First-principles data

At the PW91 level, ordered Hf0.5Ti0.5N (P-6m2) (+1% [1-100] uniaxial strain) shows a theoretical band gap of 0.0 eV.
At the HSE03 level, Ga5AlN5Sb (P3m1) shows a theoretical band gap of 0.0 eV.
According to MS2, CoCuSn2 (P-3m1) has a theoretical band gap of 0.0 eV.
At the LAK level, ordered BaZr0.5Hf0.5O3 (Fm-3m) (at the lattice parameters of Ba2ZrTiO6) shows a theoretical band gap of 4.3 eV.
At the GLLB-SC level, tetragonal BaTiO3 ((100) biaxial strain, ε = -0.75%) shows a theoretical band gap of 3.9 eV. When unstrained BaTiO3 (P4mm) is measured, the band gap is 3.1 eV (bulk).
According to PBEsol, VPtNi (C2/c) ((001) biaxial strain, ε = +2.4%) has a theoretical band gap of 0.0 eV.
According to SCAN, InGa2N3 (P3m1) (+2.4% [1-100] uniaxial strain) has a theoretical band gap of 0.6 eV.
According to PBEsol, Na2SeO (P63mc) has a theoretical band gap of 0.0 eV.